First-principles data

According to DFT-LDA, Ti7MoCN3 (space group Cm) has a near-Fermi-level density of states (DOS, window half-width ≈ 0.4 eV) of 0.505 states/eV per atom.
At the r²SCAN+SOC level, a Se dopant on an As site in ordered InP0.5As0.5 (space group P4/mmm) (site fraction 1/8) shows a near-Fermi-level density of states (DOS, window half-width ≈ 0.4 eV) of 0.443 states/eV per atom.
At the HSE06+D3(BJ) level, the neutral S vacancy (site 2 of 3) in MoVS3Se (space group Pmm2) (24-site supercell) shows a near-Fermi-level density of states (DOS, window half-width ≈ 0.4 eV) of 0.261 states/eV per atom.
At the HSE06 hybrid DFT level, the neutral Si vacancy in Hf4CuSi (space group P4/mcc) (24-site supercell) shows a near-Fermi-level density of states (DOS, window half-width ≈ 0.4 eV) of 0.813 states/eV per atom.
According to r2SCAN meta-GGA, the neutral Mo vacancy in Ti4MoCu3 (space group P4/mmm) (32-site supercell) has a near-Fermi-level density of states (DOS, window half-width ≈ 0.4 eV) of 0.898 states/eV per atom, a spin polarisation near the Fermi level of 6.46 %, a total spin magnetic moment of the cell of 9.915 μ_B and a largest atomic spin magnetic moment of 0.747 μ_B.
At the r2SCAN meta-GGA level, a Bi dopant on a Pd site in PdSnF6 (space group P-31c) (25% Bi doping) (remark: doubtful: the average over energy may be far from the value at the Fermi level itself, and can even change the other way) shows a near-Fermi-level density of states (DOS, window half-width ≈ 0.4 eV) of 0.485 states/eV per atom.
According to DFT (PBEsol), an Au dopant on a Co site (site 3 of 3) in Fe6Co5Pd (space group P-3m1) (site fraction 1/15) has a near-Fermi-level density of states (DOS, window half-width ≈ 0.4 eV) of 0.926 states/eV per atom, a spin polarisation near the Fermi level of -67.13 %, a total spin magnetic moment of the cell of 75.54 μ_B and a largest atomic spin magnetic moment of 2.808 μ_B.
At the r²SCAN+SOC level, the neutral Nb vacancy (site 1 of 2) in Nb3MoN4 (space group P-6m2) (32-site supercell) shows a near-Fermi-level density of states (DOS, window half-width ≈ 0.4 eV) of 0.413 states/eV per atom.
At the GAM level, Sc5Bi3SbTe (space group Cm) shows a near-Fermi-level density of states (DOS, window half-width ≈ 0.4 eV) of 0.376 states/eV per atom.
At the DFT (PBEsol) level, LaCr4Al8 (space group C2/m) shows a near-Fermi-level density of states (DOS, window half-width ≈ 0.4 eV) of 0.788 states/eV per atom, a spin polarisation near the Fermi level of -6.23 % and a largest atomic spin magnetic moment of 0.602 μ_B.
According to DFT (PBEsol), ordered MoRh6Sn0.5Ge0.5 (space group I4/mmm) has a near-Fermi-level density of states (DOS, window half-width ≈ 0.4 eV) of 0.715 states/eV per atom and a mixing enthalpy with respect to P4/mmm MoRh6Sn and P4/mmm MoRh6Ge of 6.669 meV per atom.
At the DFT (PBEsol) level, Ba2CuSi3 (space group Fmmm) shows a near-Fermi-level density of states (DOS, window half-width ≈ 0.4 eV) of 0.408 states/eV per atom.